Computed values

| Crystal | Space group | observed | Method | Computed band gap [eV] |
|---|---|---|---|---|
| Mg2Be6Te3Se5 | P1, triclinic | - | hybrid DFT (HSE06) | 3.01 |
| Lu14ZrTe18 | P-1, triclinic | - | r2SCAN+rVV10 | 0.00 |
| chalcopyrite Ga2SbAs | - | GaAs0.5Sb0.5 (alloy, F-43m): band gap = 0.81 eV | HSE06+D3 | 1.28 |
| BaAl2C2 | P21/m, monoclinic | - | DFT (r2SCAN) | 0.71 |
| Sc2TaNbSi4O16 | P-4m2, tetragonal | - | hybrid DFT (HSE06) | 4.50 |
| LaBiO2Te | I4mm, tetragonal | - | G0W0 with spin-orbit coupling | 1.29 |
| BiGaCl4 | P-4, tetragonal | - | hybrid DFT (HSE06) | 2.44 |
| MgZnS2 | R3m, rhombohedral | - | hybrid DFT (HSE06) | 3.58 |
| RuOsSi3 | Pbcn, orthorhombic | - | hybrid DFT (HSE06) | 1.33 |
| LiMo2Al2B2 | Cmmm | - | DFT (r2SCAN) | 0.00 |
| Be4Si3BC3N | P63mc | - | hybrid DFT (HSE06) | 1.61 |
| SrB2O3F2 | P21/c, monoclinic | - | hybrid DFT (HSE06) | 9.12 |
| LiMgOF | P4/mmm | - | hybrid DFT (HSE06) | 4.80 |
| AgHgVO4 | C2/c | - | hybrid DFT (HSE06) | 2.90 |
| Lu2SeS2 | Pbcn, orthorhombic | - | hybrid DFT (HSE06) | 2.70 |
| Cs2S8O25 | P-1, triclinic | - | hybrid DFT (HSE06) | 6.86 |